First-principles data

Crystal  Space group  Case  Theory  Result  experimental value
Cd2 S1 Se2 Zn1  Cm  -2% equibiaxial strain in (100)  r²SCAN  unit cell dimension a 15.62 Å; b lattice parameter 4.064 Å; lattice constant c 9.813 Å; ρ_calc 5.290 g/cm³; mean nearest-neighbour distance 2.489 Å; shortest bond length from S to its first coordination sphere 2.377 Å  -
trigonal Se  P3221  -0.8% biaxial strain in the (10-10) plane  HSE  calculated E_gap 1.14 eV  unstrained Se (gray, helical chains, P3121): band gap = 1.84 eV
Co5 Fe3  Pmm2  +1.6% equibiaxial strain in (010)  r²SCAN  electronic DOS in a window of about ±0.2 eV centered on the Fermi energy 1.000 states/eV per atom; spin polarization near the Fermi level -75.13 %; largest local spin magnetic moment μ_spin 2.710 μ_B  -
S3 Se1 W2  Cm  -0.5% [010] uniaxial strain  HSE06@PBE  calculated min. direct gap 2.003 eV  -